crystal  space group  theory  net magnetic moment [μB per atom]
KTiO(BO3)  P3, #143  r2SCAN  0.00
NaAg2Bi  P6/mmm, #191  r2SCAN  0.00
WO2F2  Cc, #9  r2SCAN+rVV10  0.00
CuIn2  P4/mmm, #123  r2SCAN  0.00